Calculated properties

At the r²SCAN level, GdCo₃B₂ [P6/mmm] shows a plasma frequency of 3.06 eV, a rms Fermi velocity of 3.26 ×10⁵ m/s, a resistivity times mean free path of 19.1 ×10⁻¹⁶ Ω m², a lowest plasma frequency of 2.09 eV, a highest plasma frequency of 4.40 eV and a resistivity times mean free path along best axis of 9.50 ×10⁻¹⁶ Ω m². At the r²SCAN level, CaYPtGa [Amm2] shows a plasma frequency of 3.32 eV, a rms Fermi velocity of 3.95 ×10⁵ m/s, a resistivity times mean free path of 18.9 ×10⁻¹⁶ Ω m², a lowest plasma frequency of 2.95 eV, a highest plasma frequency of 3.56 eV and a resistivity times mean free path along best axis of 15.8 ×10⁻¹⁶ Ω m². At the r²SCAN level, Ba₂Zn₃Ga₅ [Ibam] shows a plasma frequency of 4.10 eV, a rms Fermi velocity of 6.04 ×10⁵ m/s, a resistivity times mean free path of 19.1 ×10⁻¹⁶ Ω m², a lowest plasma frequency of 3.77 eV, a highest plasma frequency of 4.36 eV and a resistivity times mean free path along best axis of 17.2 ×10⁻¹⁶ Ω m². According to r²SCAN, LaTcNiSi2 [I-4m2] has a plasma frequency of 3.74 eV, a rms Fermi velocity of 3.57 ×10⁵ m/s, a resistivity times mean free path of 14.7 ×10⁻¹⁶ Ω m², a lowest plasma frequency of 3.16 eV, a highest plasma frequency of 4.68 eV and a resistivity times mean free path along best axis of 10.1 ×10⁻¹⁶ Ω m². According to r²SCAN, WMn2 [P63/mmc] has a plasma frequency of 1.96 eV, a rms Fermi velocity of 1.69 ×10⁵ m/s, a resistivity times mean free path of 23.4 ×10⁻¹⁶ Ω m², a lowest plasma frequency of 1.82 eV, a highest plasma frequency of 2.22 eV and a resistivity times mean free path along best axis of 20.1 ×10⁻¹⁶ Ω m². According to r²SCAN, MgRu₂Sn₂ [P4/mbm] has a plasma frequency of 3.79 eV, a rms Fermi velocity of 5.24 ×10⁵ m/s, a resistivity times mean free path of 18.5 ×10⁻¹⁶ Ω m², a lowest plasma frequency of 3.51 eV, a highest plasma frequency of 4.31 eV and a resistivity times mean free path along best axis of 14.1 ×10⁻¹⁶ Ω m². According to r²SCAN, TbV₄Fe₈ [I4/mmm] has a plasma frequency of 2.41 eV, a rms Fermi velocity of 2.41 ×10⁵ m/s, a resistivity times mean free path of 22.4 ×10⁻¹⁶ Ω m², a lowest plasma frequency of 2.23 eV, a highest plasma frequency of 2.75 eV and a resistivity times mean free path along best axis of 18.3 ×10⁻¹⁶ Ω m². At the r²SCAN level, LaMgSn₂ [I4̄2m] shows a plasma frequency of 1.69 eV, a rms Fermi velocity of 4.41 ×10⁵ m/s, a resistivity times mean free path of 79.1 ×10⁻¹⁶ Ω m², a lowest plasma frequency of 1.42 eV, a highest plasma frequency of 1.80 eV and a resistivity times mean free path along best axis of 71.2 ×10⁻¹⁶ Ω m². At the r²SCAN level, Pt₂CuZn₆ [C2/m] shows a plasma frequency of 6.36 eV, a rms Fermi velocity of 9.02 ×10⁵ m/s, a resistivity times mean free path of 11.6 ×10⁻¹⁶ Ω m², a lowest plasma frequency of 5.90 eV, a highest plasma frequency of 6.95 eV and a resistivity times mean free path along best axis of 9.88 ×10⁻¹⁶ Ω m². At the r²SCAN level, ZnGa12Al6 [R-3] shows a plasma frequency of 6.81 eV, a rms Fermi velocity of 9.54 ×10⁵ m/s, a resistivity times mean free path of 10.6 ×10⁻¹⁶ Ω m², a lowest plasma frequency of 6.14 eV, a highest plasma frequency of 7.12 eV and a resistivity times mean free path along best axis of 9.86 ×10⁻¹⁶ Ω m². According to r²SCAN, SrGe [Cmcm] has a plasma frequency of 2.14 eV, a rms Fermi velocity of 3.73 ×10⁵ m/s, a resistivity times mean free path of 43.4 ×10⁻¹⁶ Ω m², a lowest plasma frequency of 1.43 eV, a highest plasma frequency of 2.64 eV and a resistivity times mean free path along best axis of 32.3 ×10⁻¹⁶ Ω m². At the r²SCAN level, IrPtGe [F4̄3m] shows a plasma frequency of 7.32 eV, a rms Fermi velocity of 10.4 ×10⁵ m/s and a resistivity times mean free path of 9.68 ×10⁻¹⁶ Ω m².